crystal & symmetry & case & theory & result \\
\hline
orthorhombic Co$_{3}$La$_{2}$Si$_{5}$ & Ibam & spin polarisation off & DFT-r2SCAN & bulk modulus B$_{0}$ 135 GPa \\
orthorhombic BaHO$_{2}$V & Cmcm & - & r2SCAN+U+rVV10 & density 5.46 g cm⁻³; energy above the convex hull of competing phases -13 meV/atom \\